Simulation summary

r²SCAN on r²SCAN+rVV10 geometries gives a surface Ir atom (bonded to 9 Ir, and to Si of the adsorbate; 0.1 Å above the adsorbate-free surface's top heavy atom; one of 3 alike) beside reacted Si2Cl6 (split into Cl2Si (on Ir), Cl3Si (on Ir) and Cl (on Ir)) on clean (111) surface of iridium (coverage = 0.98/nm2) (remark: other products may be lower) a Bader charge of Ir (ground state) of -0.51 e, a Bader charge of Ir (with the core hole, counting its charge) of -0.61 e and a range of the initial-state Ir 4f7/2 shifts over the like atoms (highest less lowest) of 0.10 eV.